Within HSE06@PBE, a sheet of PbHgTe2 (space group R3m) (3 layers) (remark: doubtful) is found to have a conduction band minimum below the vacuum level of 4.56 eV.